Computed values

Q: What does ωB97M-V/SMD//B3LYP-D4 with 12 explicit outer waters and a learned potential's vibrations give for the aqueous conversion of C4H5O5⁻ (singlet, protonated at alcohol O and carboxyl O) to C4H5O5⁻ (singlet, closed by a hydrogen bond from an acidic OH to another of its oxygens, protonated at alcohol O and carboxyl O) (ligand, in any protonation state: L-malate) (remark: not checked against measurements; unsure by about 10 kJ/mol)?
A: The standard Gibbs free energy change at 25 °C is 3.0 kJ mol⁻¹.

Task: estimate the rev-vdW-DF2 result for an ordered monolayer of the thiol C4H10S (R-SH → RS* + ½ H2, R = butyl) on bare Al(111) (4.15 molecules per nm², 2 per cell) (remark: this kind of calculation missed its lab check).
Answer: monolayer thickness (top atom of the uncoated surface to top atom of the molecules, excluding H) 6.1 Å

Task: estimate the rev-vdW-DF2 result for Si₃H₈ on Si-terminated tetragonal WSi₂(112) with 12.9 preadsorbed O atoms per nm² (simulation cell of 1.24 nm² in the surface plane) (remark: this method missed its lab check on clean surfaces; the surface itself rearranges; it may split as it lands; may include a further rebuilding of the surface).
Answer: adsorption energy (negative values indicate binding) -0.77 eV and adsorption energy penalty vs. the clean surface (positive = weaker binding) -0.22 eV

Task: estimate the LAK on r²SCAN+rVV10 geometries result for MoS₂ (2H polytype, P63/mmc) containing 3.7×10²⁰ Se atoms per cm³ on 1% of its S lattice sites (layered bulk, neutral dopants in a periodic supercell, undoped r2SCAN+rVV10 lattice parameters, without SOC) (remark: not checked against measurements).
Answer: K conduction valley energy referenced to the CBM in the undoped host 0.038 eV and shift on doping of the K conduction valley relative to the conduction band minimum 0.009 eV